{"compound": "cubic GaP", "system": "defect pair of Cd incorporated on the Ga sublattice and a missing P atom (Cd_Ga–v_P), in its lowest form at each charge", "method": "HSE06 hybrid DFT", "remark": "the spin is unsure; it may have changed its form; not checked against measurements", "ε(-1/-2) − E_VBM at +2% (001) biaxial strain, lowest-energy orientation [eV]": 1.453}